crystal; case; method; remark; log10 of the pseudo-first-order Eyring rate constant per bond in s⁻¹ at 80 °C and 1 mol/L etchant; log10 of the pseudo-first-order Eyring rate constant per bond in s⁻¹ at 160 °C and 1 mol/L etchant
acidic Ga–O hydrolysis (cluster: GaF2(H2O)-OGa(OH)2(H2O), model for: Ga2O3, etchant: aq. H3O⁺); hydrolysis in 1 M etchant with 3 extra explicit solvent waters; ωB97M-V/C-PCM//B3LYP-D4; "this method missed its lab check; the change with temperature is unreliable; the metal has fewer neighbors than in many solids, so may react far more easily than its film; the metal may hold too few waters; ωB97M-V's barriers on metals are below measured ones; forms with a further bridge, which can be much lower, were left out"; 5.8; 6.9